Simulation summary

According to PBE+D3, hexagonal germanium oxide has a theoretical largest spacing between adjacent energy levels near the Fermi level of 2.877 eV and a theoretical HOMO-LUMO gap of 2.877 eV. Experiment gives it a band gap of 6.6 eV (hexagonal, quartz type).

At the r²SCAN+D3(BJ)-ATM level, Zr$_{4}$S$_{5}$O$_{3}$ (Pm, no. 6) (remark: doubtful) shows an electron band mass of 0.75 m_e.